First-principles data

## interstitial O at the asymmetric 33.6° grain boundary (-2 -13 5)/(-3 -3 2) (Σ33) in bcc Mo, site ranked 3 of 90 from the most stable by a learned potential, 0.72 solute atoms per nm²
PBEsol + Landauer transport results
remark: the same calculation in r2SCAN missed its lab check on pure metals' clean boundaries
ΔγGB (specific resistance change from the clean GB): 0.047 fΩ m²
ASR (area-specific resistance): 0.860 fΩ m²
mean electron reflectance with the (-2 -13 5) grain as the incident side: 52.3 %
mean electron reflectance with the (-3 -3 2) grain as the incident side: 51.5 %
Landauer G/A: 0.6036 ×10¹⁵ S/m²

## Ni at the Σ11 (113) symmetric tilt boundary about [1-10] in fcc Cu, solute in place of Cu, solute density per area 4.72 nm⁻²
PBEsol + Landauer transport results
remark: the same calculation in r2SCAN missed its lab check on pure metals' clean boundaries; the solute hardly binds there; the solute's site lies off the boundary plane; may not be converged
ΔγGB (specific resistance change from the clean GB): 0.066 fΩ m²
ASR (area-specific resistance): 0.131 fΩ m²
electron reflection coefficient R (mean): 13.0 %
Landauer G/A: 0.9891 ×10¹⁵ S/m²

## Cu at the (20-21)[1-210] symmetric tilt grain boundary in hcp Ru, solute in place of Ru, solute density per area 1.39 nm⁻²
PBEsol + Landauer transport results
remark: the same calculation in r2SCAN missed its lab check on pure metals' clean boundaries; may not be converged
ΔγGB (specific resistance change from the clean GB): 0.068 fΩ m²
ASR (area-specific resistance): 0.540 fΩ m²
electron reflection coefficient R (mean): 44.6 %
Landauer G/A: 0.8272 ×10¹⁵ S/m²